Simulation summary

formula	case	functional	remark	result
the Σ5 (430)/(100)[001] asymmetric tilt grain boundary in fluorite CoSi2	-	LDA + Landauer transport	the same calculation in r2SCAN missed its lab check on pure metals' clean boundaries; its magnetic state is unsure	resistance-area product 2.48 fΩ m²; mean electron reflectivity 66.7 %; Landauer G/A 0.2691 ×10¹⁵ S/m²
(332)[1-10] symmetric tilt grain boundary in C11b MoSi<sub>2</sub>	-	r2SCAN + Landauer transport	this method missed its lab check on pure metals' clean boundaries; sensitive to the cell, as the crystal has few channels	resistance-area product 16.7 fΩ m²; mean electron reflectivity 66.4 %; Landauer G/A 0.03972 ×10¹⁵ S/m²
(212) twin GB in NiSi (MnP prototype)	-	LAK + Landauer transport	the same calculation in r2SCAN missed its lab check on pure metals' clean boundaries	resistance-area product 1.72 fΩ m²; mean electron reflectivity 51.5 %; Landauer G/A 0.2990 ×10¹⁵ S/m²
bcc W(110) / one sheet of h-BN / bcc W(110) junction	bottom→top, matched at 7:9:7 surface cells, ≤ 1.6% strain, relative twists 6° then 6° between adjacent close-packed rows, zigzag edge direction of the sheet	LAK + Landauer transport	the same calculation in r2SCAN missed its lab check on sharp joins of pure metals; an idealized interface; a layer is distorted or partly rebuilt	resistance-area product 9.75 fΩ m²; mean electron reflectivity 87.4 %; Landauer G/A 0.08965 ×10¹⁵ S/m²
Σ5 (001) twist grain boundary in CsCl-type RuAl	-	r2SCAN + Landauer transport	this method missed its lab check on pure metals' clean boundaries; a lower structure may exist	resistance-area product 2.65 fΩ m²; mean electron reflectivity 77.0 %; Landauer G/A 0.2910 ×10¹⁵ S/m²
C11b MoSi2(110) / 2 atomic planes of rock-salt TiN(001) / C11b MoSi2(110) junction	stack listed bottom to top, 6:12:6 surface unit cells, maximum strain 2.5%, twist between close-packed rows of successive crystals 3° then 3°	PBEsol + Landauer transport	the same calculation in r2SCAN missed its lab check on sharp joins of pure metals; an idealized interface; sensitive to the cell, as the crystal has few channels	resistance-area product 7.67 fΩ m²; mean electron reflectivity 47.6 %; Landauer G/A 0.06198 ×10¹⁵ S/m²
Σ21 (541)[-111] symmetric tilt grain boundary in CsCl-type NiAl	-	LAK + Landauer transport	the same calculation in r2SCAN missed its lab check on pure metals' clean boundaries	resistance-area product 0.682 fΩ m²; mean electron reflectivity 41.4 %; Landauer G/A 0.6071 ×10¹⁵ S/m²
Σ43 (335)[1-10] symmetric tilt grain boundary in rock-salt TaC	-	LAK + Landauer transport	the same calculation in r2SCAN missed its lab check on pure metals' clean boundaries	resistance-area product 1.16 fΩ m²; mean electron reflectivity 56.6 %; Landauer G/A 0.4895 ×10¹⁵ S/m²
Σ89 (994)[1-10] symmetric tilt grain boundary in bcc Mo	-	PBEsol + Landauer transport	the same calculation in r2SCAN missed its lab check	resistance-area product 0.762 fΩ m²; mean electron reflectivity 48.5 %; Landauer G/A 0.6358 ×10¹⁵ S/m²
bcc Mo(110) / one sheet of graphene / bcc W(110) junction	bottom→top, matched at 8:11:8 surface cells, ≤ 2.3% strain, relative twists 11° then 11° between adjacent close-packed rows, zigzag edge direction of the sheet	PBEsol + SOC + Landauer transport	the same calculation in r2SCAN missed its lab check on sharp joins of pure metals; an idealized interface; a layer is distorted or partly rebuilt	resistance-area product 2.21 fΩ m²; mean electron reflection probability for incidence from the lower Mo 74.2 %; R̄ (incident from top W) 60.2 %; Landauer G/A 0.3043 ×10¹⁵ S/m²
interface of fcc Rh and C2/m CuAl with Rh(111) ∥ CuAl(010)	stacking from bottom to top, 11:1 coincidence cell, strain ≤ 2.4%, close-packed rows rotated by 5° from one crystal to the next	PBEsol + Landauer transport	the same calculation in r2SCAN missed its lab check on sharp joins of pure metals; an idealized interface; a lower structure may exist	resistance-area product 1.14 fΩ m²; mean electron reflection probability for incidence from the lower Rh 79.1 %; mean backscattering probability for electrons from the upper CuAl 27.0 %; Landauer G/A 0.4645 ×10¹⁵ S/m²
CsCl-type IrAl(110) / NaCl-type TiN(111) (7 atomic planes, Ti-terminated) / CsCl-type IrAl(110) junction	stack listed bottom to top, 6:10:6 surface unit cells, maximum strain 1.3%, twist between close-packed rows of successive crystals 19° then 19°	r2SCAN + Landauer transport	this method missed its lab check on sharp joins of pure metals; an idealized interface	resistance-area product 10.3 fΩ m²; mean electron reflectivity 75.8 %; Landauer G/A 0.07329 ×10¹⁵ S/m²
Σ3 (111)[1-10] symmetric tilt grain boundary (coherent twin) in fcc Al	-	r2SCAN + Landauer transport	this method missed its lab check	resistance-area product 0.136 fΩ m²; mean electron reflectivity 16.0 %; Landauer G/A 1.176 ×10¹⁵ S/m²
bcc W(110) / 1 atomic plane of rock-salt TiN(001) / bcc W(110) junction	stack listed bottom to top, 15:12:15 surface unit cells, maximum strain 2.2%, twist between close-packed rows of successive crystals 8° then 8°	PBEsol + Landauer transport	the same calculation in r2SCAN missed its lab check on sharp joins of pure metals; an idealized interface; a layer is distorted or partly rebuilt; a lower structure may exist	resistance-area product 1.90 fΩ m²; mean electron reflectivity 62.7 %; Landauer G/A 0.3304 ×10¹⁵ S/m²
CsCl-type RuAl(110) / CsCl-type IrAl(110) junction	stacking listed from the bottom, up to 0.2% strain, close-packed rows aligned	PBEsol + SOC + Landauer transport	the same calculation in r2SCAN missed its lab check on sharp joins of pure metals; an idealized interface	resistance-area product 4.42 fΩ m²; average electron reflection probability R from the lower RuAl side 88.3 %; mean backscattering probability for electrons from the upper IrAl 49.5 %; Landauer G/A 0.1558 ×10¹⁵ S/m²
bcc W(110)/N/bcc W(110) junction with 3.5 N atoms per nm²	stacking from bottom to top, close-packed rows parallel	r2SCAN + Landauer transport	this method missed its lab check on sharp joins of pure metals; an idealized interface	resistance-area product 0.693 fΩ m²; mean electron reflectivity 35.7 %; Landauer G/A 0.5150 ×10¹⁵ S/m²
Σ39 (752)[-111] symmetric tilt grain boundary in fcc Ir	-	r2SCAN + Landauer transport	this method missed its lab check; may not be converged	resistance-area product 0.632 fΩ m²; mean electron reflectivity 56.0 %; Landauer G/A 0.8850 ×10¹⁵ S/m²
CsCl-type NiAl(110) / about 5 Å of melt-quenched TaN / CsCl-type NiAl(110) junction	arithmetic mean of 3 small samples, bottom-up order, close-packed directions of the two crystals parallel	r2SCAN + Landauer transport	this method missed its lab check on sharp joins of pure metals; a learned potential made the glass; the film has reacted with the leads	resistance-area product 2.68 fΩ m²
(307)[010] symmetric tilt grain boundary in C11b WSi<sub>2</sub>	-	r2SCAN + Landauer transport	this method missed its lab check on pure metals' clean boundaries; sensitive to the cell, as the crystal has few channels	resistance-area product 8.01 fΩ m²; mean electron reflectivity 55.5 %; Landauer G/A 0.06930 ×10¹⁵ S/m²
bcc W(110) / Ir2Si-terminated MnP-type IrSi(101) junction	stacking listed from the bottom, 15:4 coincidence supercell, up to 2.4% strain, close-packed rows aligned	PBEsol + SOC + Landauer transport	the same calculation in r2SCAN missed its lab check on sharp joins of pure metals; an idealized interface; may not be converged; a lower structure may exist	resistance-area product 4.80 fΩ m²; mean electron reflection probability for incidence from the lower W 82.1 %; mean backscattering probability for electrons from the upper IrSi 45.0 %; Landauer G/A 0.1323 ×10¹⁵ S/m²
the (10-14)[1-210] symmetric tilt grain boundary in hcp Hf	-	r2SCAN + Landauer transport	this method missed its lab check	resistance-area product 2.64 fΩ m²; mean electron reflectivity 60.1 %; Landauer G/A 0.2281 ×10¹⁵ S/m²
the B20 CoSi(001) / one sheet of graphene / B20 CoSi(001) junction	listed from the bottom up, matched at 4:15:4 surface cells, strained by up to 1.5%, each crystal's close-packed rows turned from the last one's by 7° then 7°, taking the sheet's zigzag rows	LDA + Landauer transport	the same calculation in r2SCAN missed its lab check on sharp joins of pure metals; an idealized interface; sensitive to the cell, as the crystal has few channels; its magnetic state is unsure; a lower structure may exist	resistance-area product 706 fΩ m²; mean electron reflectivity 98.3 %; Landauer G/A 0.001393 ×10¹⁵ S/m²
the bcc Mo(110) / CsCl-type OsSi(110) junction	listed from the bottom up, matched at 11:6 surface cells, strained by up to 1.4%, each crystal's close-packed rows turned from the last one's by 9°	PBEsol + SOC + Landauer transport	the same calculation in r2SCAN missed its lab check on sharp joins of pure metals; an idealized interface	resistance-area product 4.35 fΩ m²; mean electron reflection probability for incidence from the lower Mo 87.0 %; mean backscattering probability for electrons from the upper OsSi 49.2 %; Landauer G/A 0.1566 ×10¹⁵ S/m²
the asymmetric 43.2° grain boundary (5 -8 4)/(-10 -2 1) (Σ35) in fcc Rh	-	PBEsol + Landauer transport	the same calculation in r2SCAN missed its lab check	resistance-area product 0.437 fΩ m²; mean probability of electron backscattering into the (5 -8 4) grain for incidence from that grain 49.4 %; mean probability of electron backscattering into the (-10 -2 1) grain for incidence from that grain 51.3 %; Landauer G/A 1.151 ×10¹⁵ S/m²
the L12 Al3Sc(111) / 8.1 F atoms per nm² / L12 Al3Sc(111) junction	listed from the bottom up, close-packed rows parallel, the two leads twinned	LAK + Landauer transport	the same calculation in r2SCAN missed its lab check on sharp joins of pure metals; an idealized interface; a lower structure may exist	resistance-area product 2.71 fΩ m²; mean electron reflectivity 59.4 %; Landauer G/A 0.2192 ×10¹⁵ S/m²
Σ11 (332)[1-10] symmetric tilt grain boundary in rock-salt TiN	-	LAK + Landauer transport	the same calculation in r2SCAN missed its lab check on pure metals' clean boundaries	resistance-area product 1.11 fΩ m²; mean electron reflectivity 59.3 %; Landauer G/A 0.5345 ×10¹⁵ S/m²
Σ29 (520)[001] symmetric tilt grain boundary in CsCl-type IrAl	-	PBEsol + SOC + Landauer transport	the same calculation in r2SCAN missed its lab check on pure metals' clean boundaries	resistance-area product 9.86 fΩ m²; mean electron reflectivity 75.5 %; Landauer G/A 0.07659 ×10¹⁵ S/m²
the (11-24) twin boundary in WC-type WC	-	r2SCAN + Landauer transport	this method missed its lab check on pure metals' clean boundaries; a lower structure may exist	resistance-area product 8.25 fΩ m²; mean electron reflectivity 67.6 %; Landauer G/A 0.08195 ×10¹⁵ S/m²
bcc Mo(110) / Hf-terminated CuAl2-type Hf2Si(110) junction	stacking listed from the bottom, 10:3 coincidence supercell, up to 1% strain, close-packed rows aligned	PBEsol + Landauer transport	the same calculation in r2SCAN missed its lab check on sharp joins of pure metals; an idealized interface; a lower structure may exist	resistance-area product 4.23 fΩ m²; mean electron reflection probability for incidence from the lower Mo 86.6 %; mean backscattering probability for electrons from the upper Hf<sub>2</sub>Si 46.3 %; Landauer G/A 0.1573 ×10¹⁵ S/m²
the (32-51) twin boundary in WC-type TaN	-	r2SCAN + Landauer transport	this method missed its lab check on pure metals' clean boundaries; sensitive to the cell, as the crystal has few channels	resistance-area product 147 fΩ m²; mean electron reflectivity 83.5 %; Landauer G/A 0.005692 ×10¹⁵ S/m²
Mo/Mo<sub>2</sub>O<sub>5</sub>/Mo sandwich with bcc (110) leads and ~4 Å of melt-quenched Mo<sub>2</sub>O<sub>5</sub>	minimum-energy sample out of 3 small ones, bottom layer first, close-packed directions ∥	PBEsol + Landauer transport	the same calculation in r2SCAN missed its lab check on sharp joins of pure metals; a learned potential made the glass; the film has reacted with the leads	resistance-area product 2.82 fΩ m²; mean electron reflectivity 77.2 %; Landauer G/A 0.2733 ×10¹⁵ S/m²
bcc Mo(110) / Si-terminated fluorite CoSi2(111) junction	stacking from bottom to top, 12:7 coincidence cell, strain ≤ 1.7%, close-packed rows rotated by 24° from one crystal to the next	r2SCAN + Landauer transport	this method missed its lab check on sharp joins of pure metals; an idealized interface	resistance-area product 1.78 fΩ m²; mean electron reflection probability for incidence from the lower Mo 69.1 %; mean backscattering probability for electrons from the upper CoSi<sub>2</sub> 56.9 %; Landauer G/A 0.3531 ×10¹⁵ S/m²